Simulation summary

NiAs-type vanadium phosphide was studied in r2SCAN+rVV10, where its net magnetic moment equals 0.0 μB per atom.

Y2Ni12P7 (P-6, hexagonal) was studied in r2SCAN+rVV10, where its net magnetic moment equals 0.0 μB per atom.

hafnium ditelluride (HfTe2) (P-3m1, trigonal) was studied in optB86b-vdW, where its net magnetic moment equals 0.0 μB per atom.

Within r2SCAN+U, CuScTi4O10 (C2/m, monoclinic) is found to have a net magnetic moment of 0.0 μB per atom.

Within HSE, La2W3O12 (C2/c) is found to have a net magnetic moment of 0.0 μB per atom.

Sr5RuO8 (Pbam, orthorhombic) was studied in GGA-PBEsol, where its net magnetic moment equals 0.1 μB per atom.

Within r²SCAN, Ba3CaMgSi2N6 (Cc) is found to have a net magnetic moment of 0.0 μB per atom.

Within r²SCAN, HfAsS (P4/nmm, tetragonal) is found to have a net magnetic moment of 0.0 μB per atom.